formula  symmetry  method  result
Sc<sub>3</sub>NiSi<sub>2</sub>  Pnma  DFT (r2SCAN)  field gradient Vzz (Ni) 5.92 ×10²¹ V/m²; field gradient's asymmetry (Ni) 0.44; quadrupole coupling size (Ni) 23.2 MHz; highest NQR line (Ni) 12.0 MHz
Hg<sub>3</sub>AsSe<sub>4</sub>Br  P6<sub>3</sub>mc  r²SCAN+rVV10  field gradient Vzz (As) -13.6 ×10²¹ V/m²; field gradient's asymmetry (As) 0.00; quadrupole coupling size (As) 102 MHz; highest NQR line (As) 51.1 MHz; field gradient Vzz (Br) 0.59 ×10²¹ V/m²; field gradient's asymmetry (Br) 0.00
RbTlGa<sub>2</sub>I<sub>4</sub>  P2/m  r²SCAN+rVV10  field gradient Vzz (Rb) -1.36 ×10²¹ V/m²; field gradient's asymmetry (Rb) 0.34; quadrupole coupling size (Rb) 4.39 MHz; highest NQR line (Rb) 2.24 MHz; field gradient Vzz (Tl) -2.69 ×10²¹ V/m²; field gradient's asymmetry (Tl) 0.19
DyRh4B4  P42/nmc  DFT (r2SCAN)  field gradient Vzz (Rh) -3.03 ×10²¹ V/m²; field gradient's asymmetry (Rh) 0.53; field gradient Vzz (B) -0.42 ×10²¹ V/m²; field gradient's asymmetry (B) 0.48; quadrupole coupling size (B) 0.414 MHz; highest NQR line (B) 0.215 MHz
K2HgSnTe4  I-42m  r²SCAN+rVV10  field gradient Vzz (K) 1.22 ×10²¹ V/m²; field gradient's asymmetry (K) 0.32; quadrupole coupling size (K) 1.77 MHz; highest NQR line (K) 0.901 MHz; field gradient Vzz (Sn) -1.06 ×10²¹ V/m²; field gradient's asymmetry (Sn) 0.00
CaRh<sub>2</sub>GeSi  I4mm  DFT (r2SCAN)  field gradient Vzz (Ca) -2.00 ×10²¹ V/m²; field gradient's asymmetry (Ca) 0.00; quadrupole coupling size (Ca) 1.98 MHz; highest NQR line (Ca) 0.423 MHz; field gradient Vzz (Rh) 0.60 ×10²¹ V/m²; field gradient's asymmetry (Rh) 0.66
CuHgSCl  Pmma  r²SCAN+rVV10  field gradient Vzz (Cu) 4.82 ×10²¹ V/m²; field gradient's asymmetry (Cu) 0.19; quadrupole coupling size (Cu) 25.6 MHz; highest NQR line (Cu) 12.9 MHz; field gradient Vzz (S) -9.37 ×10²¹ V/m²; field gradient's asymmetry (S) 0.27
Y(HCO2)3  R3m  DFT (r2SCAN)  field gradient Vzz (Y) -0.111 ×10²¹ V/m²; field gradient's asymmetry (Y) 0.00; field gradient Vzz (H) 2.38 ×10²¹ V/m²; field gradient's asymmetry (H) 0.06; quadrupole coupling size (H) 0.165 MHz; highest NQR line (H) 0.126 MHz
Sr<sub>2</sub>Mg<sub>4</sub>AlSn<sub>3</sub>  P-4m2  DFT (r2SCAN)  field gradient Vzz (Sr) 2.04 ×10²¹ V/m²; field gradient's asymmetry (Sr) 0.53; quadrupole coupling size (Sr) 15.0 MHz; highest NQR line (Sr) 2.45 MHz; field gradient Vzz (Al) -3.55 ×10²¹ V/m²; field gradient's asymmetry (Al) 0.00
Y3ZnC3  Pmma  r²SCAN+rVV10  field gradient Vzz (Zn) -11.0 ×10²¹ V/m²; field gradient's asymmetry (Zn) 0.06; quadrupole coupling size (Zn) 32.4 MHz; highest NQR line (Zn) 9.70 MHz
Ba<sub>6</sub>NiPdAu<sub>2</sub>  R3  DFT (r2SCAN)  field gradient Vzz (Ni) 0.34 ×10²¹ V/m²; field gradient's asymmetry (Ni) 0.00; quadrupole coupling size (Ni) 1.33 MHz; highest NQR line (Ni) 0.666 MHz; field gradient Vzz (Pd) -0.18 ×10²¹ V/m²; field gradient's asymmetry (Pd) 0.00
PdAs  P6<sub>3</sub>/mmc  DFT (r2SCAN)  field gradient Vzz (As) 1.41 ×10²¹ V/m²; field gradient's asymmetry (As) 0.00; quadrupole coupling size (As) 10.6 MHz; highest NQR line (As) 5.29 MHz
SrMg2SnGe  I4mm  DFT (r2SCAN)  field gradient Vzz (Sr) 1.68 ×10²¹ V/m²; field gradient's asymmetry (Sr) 0.00; quadrupole coupling size (Sr) 12.4 MHz; highest NQR line (Sr) 2.06 MHz; field gradient Vzz (Mg) 0.24 ×10²¹ V/m²; field gradient's asymmetry (Mg) 0.69
TiW  P4/nmm  DFT (r2SCAN)  field gradient Vzz (Ti) -0.03 ×10²¹ V/m²; field gradient Vzz (W) 1.67 ×10²¹ V/m²; field gradient's asymmetry (W) 0.00
CaCd<sub>2</sub>In  Cmcm  DFT (r2SCAN)  field gradient Vzz (Ca) 1.00 ×10²¹ V/m²; field gradient's asymmetry (Ca) 0.18; quadrupole coupling size (Ca) 0.985 MHz; highest NQR line (Ca) 0.210 MHz; field gradient Vzz (Cd) -3.71 ×10²¹ V/m²; field gradient's asymmetry (Cd) 0.13
RbK2CdH5  I4/mcm  DFT (r2SCAN)  field gradient Vzz (Rb) -2.83 ×10²¹ V/m²; field gradient's asymmetry (Rb) 0.00; quadrupole coupling size (Rb) 9.15 MHz; highest NQR line (Rb) 4.57 MHz; field gradient Vzz (K) -1.51 ×10²¹ V/m²; field gradient's asymmetry (K) 0.26
HgFeCl<sub>2</sub>  C2/m  r²SCAN+U+rVV10  field gradient Vzz (Fe) 20.8 ×10²¹ V/m²; field gradient's asymmetry (Fe) 0.09; field gradient Vzz (Cl) -1.74 ×10²¹ V/m²; field gradient's asymmetry (Cl) 0.21; quadrupole coupling size (Cl) 3.44 MHz; highest NQR line (Cl) 1.74 MHz
orthorhombic RbK₂AgBr₅  #36  r²SCAN+rVV10  field gradient Vzz (Rb) -2.49 ×10²¹ V/m²; field gradient's asymmetry (Rb) 0.54; quadrupole coupling size (Rb) 8.04 MHz; highest NQR line (Rb) 4.21 MHz; field gradient Vzz (Ag) 10.5 ×10²¹ V/m²; field gradient's asymmetry (Ag) 0.39
ScMgSi  I4/mmm  DFT (r2SCAN)  field gradient Vzz (Sc) 0.47 ×10²¹ V/m²; field gradient's asymmetry (Sc) 0.00; quadrupole coupling size (Sc) 2.51 MHz; highest NQR line (Sc) 0.537 MHz; field gradient Vzz (Mg) 0.41 ×10²¹ V/m²; field gradient's asymmetry (Mg) 0.48
K<sub>2</sub>AgBr<sub>3</sub>  Pnma  r²SCAN+rVV10  field gradient Vzz (Ag) -0.61 ×10²¹ V/m²; field gradient's asymmetry (Ag) 0.46
Ag8GeTe6  P1  r²SCAN+rVV10  field gradient Vzz (Ge) -1.58 ×10²¹ V/m²; field gradient's asymmetry (Ge) 0.50; quadrupole coupling size (Ge) 7.49 MHz; highest NQR line (Ge) 1.22 MHz
Sc<sub>2</sub>VCo<sub>2</sub>  C2/c  DFT (r2SCAN)  field gradient Vzz (Sc) 2.58 ×10²¹ V/m²; field gradient's asymmetry (Sc) 0.77; quadrupole coupling size (Sc) 13.8 MHz; highest NQR line (Sc) 2.76 MHz; field gradient Vzz (V) -3.07 ×10²¹ V/m²; field gradient's asymmetry (V) 0.27
La<sub>2</sub>Au<sub>5</sub>Zn<sub>3</sub>  Ibam  DFT (r2SCAN)  field gradient Vzz (La) 2.33 ×10²¹ V/m²; field gradient's asymmetry (La) 0.76; quadrupole coupling size (La) 11.6 MHz; highest NQR line (La) 2.33 MHz
Ba3SrZn8  P3m1  DFT (r2SCAN)  field gradient Vzz (Sr) 0.30 ×10²¹ V/m²; field gradient's asymmetry (Sr) 0.00; quadrupole coupling size (Sr) 2.24 MHz; highest NQR line (Sr) 0.374 MHz